Computed values

formula, system, functional, ∠F–Mo–F [degrees]
gaseous MoCpF2⁻, "triplet, anion of: (cyclopentadienyl)difluoromolybdenum", ωB97X-D3(BJ), 89